Simulation summary

r2SCAN+rVV10 gives a TaN(11-20) [P-6m2]/hexagonal AgCoO2(0001) stack (remark: this method failed a lab check: work of separation) a separation work of 2.74 J/m2.
r2SCAN+rVV10 predicts that Au(111) on NbC(001) (rock salt structure) has an ideal work of separation (W_sep) of 1.70 J/m2 and an interlayer distance at the interface of 2.68 angstrom.